ordered GaSe0.875S0.125, neutral vacancy on the selenium sublattice (site 1 of 3) in a sheet, 32-atom cell by HSE06@PBE => theoretical max. energy gap near EF 1.484 eV, theoretical electronic gap between occupied and empty levels 1.484 eV